Calculated properties

rev-vdW-DF2 predicts that the CH$_2$NC–ScSi(010) adsorption system (scandium/silicon surface termination, Miller indices in the c < a < b setting) (remark: this method missed its lab check) has a ΔE$_{form}$ with CH$_4$, NH$_3$ and H$_2$ gases as the energy reference of 2.89 eV. PBE0-D3(BJ) on r2SCAN+rVV10 geometries gives the reaction Zr-O + H2 → Zr-H + H-O of one molecule with one Zr-O bond in amorphous phase of ZrO$_2$ (at one 2.13 Å bond picked as typical, with the attacked Zr bonded to 6 O, and the leaving O to 3 Zr at angles of 110° and 143° to the bond) (remark: a learned potential made the glass) a calculated E$_g$ (Γ point, unreacted cell without the molecule) of 6.01 eV and a calculated HOMO–LUMO gap of the reactant-complex cell at Γ of 5.78 eV. rev-vdW-DF2 predicts that the reaction Al(C2H5)(Cp)* → Al(Cp)* + C2H5* on Al/Sc-terminated Al3Sc(111) (remark: this method missed its lab check) has an E$_{TS}$ − E$_{IS}$, with the adsorbed reactant as initial state of 0.60 eV. HSE06 on r2SCAN+rVV10 geometries gives a freestanding (001)-oriented rutile TiO$_2$ (P42/mnm) film 5 cation layers thick (bare) (remark: not checked against measurements; the k-mesh can miss a band edge) a bulk-referenced electron affinity (average of the two surfaces) of 2.86 eV. scalar-relativistic r2SCAN predicts that the Ba + Re system (two neutral atoms in free space) (lowest electronic state found, spin-unrestricted) has a N$_α$ − N$_β$ at R = 1 Å of 1, a N$_α$ − N$_β$ at R = 1.1 Å of 1, a N$_α$ − N$_β$ at R = 1.2 Å of 1, a N$_α$ − N$_β$ at R = 1.3 Å of 1, a N$_α$ − N$_β$ at R = 1.4 Å of 1 and a N$_α$ − N$_β$ at R = 1.5 Å of 1. LAK on r2SCAN geometries predicts that an In atom (bonded to 6 O at 2.12 to 2.36 Å) in amorphous mixed oxide of indium, gallium and zinc in the atomic proportions 3:1:1 (defect-free, quenched sample 3) (remark: such values missed their lab check, which had only other elements; a learned potential made the glass) has a ¹¹⁵In NMR quadrupolar coupling parameter C_Q of -209 MHz. harmonic transition-state theory on r2SCAN+rVV10//rev-vdW-DF2 gives the conversion of adsorbed WCl$_5$ and adsorbed silicon into adsorbed WCl$_4$ and adsorbed SiCl on W(110) (remark: the same calculation in rev-vdW-DF2 missed its lab check on barriers; a lower minimum lies just before the saddle; only an estimate, as no saddle converged) a log10 of the forward rate constant in site⁻¹ s⁻¹ at 200 °C and unit coverages of 3.5, a log10 of the forward rate constant in site⁻¹ s⁻¹ at 300 °C and unit coverages of 5.2 and a log10 of the forward rate constant in site⁻¹ s⁻¹ at 400 °C and unit coverages of 6.3. r2SCAN+rVV10 gives one NH3 molecule in porous carbon-doped oxide (SiCOH) with a methyl-to-silicon ratio of 2:3 (Si$_{27}$C$_{18}$O$_{45}$H$_{54}$ supercell) (at one cell's lowest site, centred 2.47 Å from the nearest atom of the undisturbed glass, closest contact H to O 2.39 Å, at rest) (remark: the glass is a bond-switching model) a Bader charge q$_{mol}$ of the molecule of 0.01 e, a largest bond distance within the molecule of 1.021 Å, a largest single-atom displacement of the glass network of 0.28 Å and a glass strain energy of 0.03 eV.